Simulation summary

rock-salt magnesium oxide, defect pair of a vacancy on the O sublattice and a vacancy on the O sublattice, in its lowest form at each charge; DD-r2SCAN (remark: the supercell may bias an open shell's anisotropy; not checked against measurements); lowest eigenvalue of the elastic dipole tensor in charge state +1, with the Fermi level at the VBM (positive for lattice expansion) 4.0 eV; elastic dipole tensor, middle principal component, q = +1, E_F at VBM, positive if the defect expands the lattice 5.2 eV; P_1 in the +1 charge state for E_F = E_v (elastic dipole principal values ordered P_1 ≥ P_2 ≥ P_3, positive for dilatation of the crystal) 5.8 eV
reaction chd* → cyclo[CH2CHCHCHCHCH]* + H* on Ru(0001) precovered with 9.8 O per nm², 1.02 nm² cell, chd: 1,3-cyclohexadiene; RPBE//rev-vdW-DF2; difference in gas-referenced transition-state energy between the covered and clean surfaces (covered − clean) 1.76 eV
cleavage of free TeBr₃⁺ into TeBr₂ and Br with the charge retained on the Br fragment; ωB97M-V//ωB97X-D3(BJ) (remark: not checked against measurements); energy change on dissociation at 0 K 5.10 eV
clean (110) surface of tungsten, reaction Hf(OiPr)4 → C12H27HfO4* + H* (by C-H scission; Hf(OiPr)4 = tetraisopropoxohafnium), 1.48 nm² cell, gas at 10 Pa; transition-state theory on r2SCAN+rVV10 (remark: this method missed its lab check on sticking probabilities; with estimated vibrations); Arrhenius activation energy at 250 °C, relative to the adsorbed state 0.53 eV; log10 of the frequency factor for reaction of the adsorbed molecule in s⁻¹ at 250 °C 12.7; log10 of the surface reaction rate constant relative to the adsorbed state, k in s⁻¹, T = 250 °C 7.6; decadic logarithm of the reverse reaction rate constant, k in s⁻¹, at 250 °C 0.6; log10 of the reaction probability per surface collision at 250 °C 0.0
Si(001)-2×1 with all other surface sites capped by H, band of the bend of SiH bonded to Cl and two Si (the lower in wavenumber of 2 such; one mode per cell) at the reacting site before the step Cl* + H* → HCl(g) (with both atoms from the first of two neighbouring top atoms that aren't dimerised (SiH-Cl and GeH-H); each site atom also has an outer H), 2.4 nm² cell; rev-vdW-DF2 (remark: not checked against measurements); IR intensity per cell with the field normal to the surface 0.0 km/mol
Si–N bond cleavage in the silicon nitride cluster model Si(NHSiH₃)₃-NH₂ by two HF molecules in aqueous solution, 3 further explicit waters, etchant at 1 mol/L, its parts already together, associative path; B3LYP-D4/C-PCM (remark: this method missed its lab check; ωB97M-V's Si-N barriers are far below those from measured etch rates); ΔG at 25 °C from the lower to the upper of the two points defining the ωB97M-V barrier 47.6 kJ mol⁻¹
reaction Co(CH₂CHCH₂)(CO)₃(g) + SiH₄(g) → Co(SiH₃)(CO)₃(g) + CH₃CHCH₂(g); r2SCAN-D4//ωB97X-D3(BJ) (remark: not checked against measurements); enthalpy change of the reaction at 298 K 53.5 kJ mol⁻¹
alpha-alumina (R3̄c), Bi substituting for Al, in its lowest form at each charge; r2SCAN meta-GGA (remark: not checked against measurements); relaxation volume ΔV_rel of the +1 charge state, Fermi energy at the valence band edge 15.2 Å³; relaxation volume in charge state +1 with the Fermi level at the conduction band minimum 23.1 Å³